Calculated properties

At the r2SCAN+rVV10 level, free-standing graphene with a divacancy whose 4 rim atoms are replaced by N and O in turn (70-atom supercell of the sheet) shows a work function of 4.34 eV.